Computed values

At the ωB97X-D3(BJ) level, the gas-phase SiHCl₃ + CH₃ → SiHCl₂ + CH₃Cl abstraction transition state (doublet path) shows a Si-Cl distance (breaking bond) of 2.42 Å, a Si-Cl Mayer bond order (breaking bond) of 0.66, a C-Cl distance (forming bond) of 1.95 Å and a C-Cl Mayer bond order (forming bond) of 0.65.